Cd2Sn2AsBiSb2 [C2] | r2SCAN | average volume per atom: 34 Å³/atom
Sc4As3Se [Cmmm], on the lattice of Sc4As3S | PBEsol | total EPC strength λ: 0.178 | electron mean free path at room temperature: 15.00 nm
Hf6Al3CN2 [C2/m] | HSE06 | average volume per atom: 16 Å³/atom
ordered Ga0.5Al0.5As [Pmm2], using the GaAlP2 cell parameters | DD-r²SCANH | calculated Eg (direct): 2.004 eV
MgGe3S2Se2 [R-3m] | PBEsol | calculated band-gap energy: 0.4 eV
SrOs2O6 [P-31m] | SevenNet-l3i5 (machine-learned potential) (remark: without LO-TO splitting) | highest-frequency Γ mode without LO–TO splitting: 631 cm-1
1T-tin diselenide [P-3m1] | HLE17 | median of the energy distribution of optical transitions: 4.153 eV
YSi2 [P6/mmm], +1.2% uniaxial strain along [1-100] | LDA (remark: without LO-TO splitting) | highest-frequency Γ mode without LO–TO splitting: 437 cm-1
BaTeI [Immm] | sX-LDA | calculated band-gap energy: 1.3 eV
PbAlBHfSe6 [R3] | r2SCAN | average volume per atom: 26 Å³/atom
NbMo2W [Ama2] | HSE12 | average volume per atom: 16 Å³/atom
Cs2HgIBr3 [Immm] | optB88-vdW | average volume per atom: 43 Å³/atom